Within MS0, substitutional arsenic on the germanium site (As$_{Ge}$) in stannite copper cadmium germanium selenide (I$\bar{4}$2m) (substitution level 1/5) is found to have a theoretical energy gap between occupied and unoccupied states of 0.000 eV.
A neutral vacant phosphorus site (Va$_{P}$) (site 1 of 3) in Ga$_{4}$P$_{3}$As (P222$_{1}$) (32-atom simulation cell) was studied in DFT (LDA), where its theoretical energy gap between occupied and unoccupied states equals 0.000 eV.
Within GW (G0W0 from r²SCAN), substitutional nitrogen on the oxygen site (N$_{O}$) (site 2 of 8) in ZrHf$_{3}$O$_{8}$ (Pm) (substitution level 1/16) is found to have a theoretical energy gap between occupied and unoccupied states of 2.118 eV.
Cd substituting for Ca in CaMnF5 (C2/c) (1 in 4) was studied in hybrid DFT (HSE06) (remark: not the ground state), where its theoretical energy gap between occupied and unoccupied states equals 2.850 eV, its total spin magnetic moment of the cell equals 16 μB and its largest local spin magnetic moment μ$_{spin}$ equals 3.762 μB.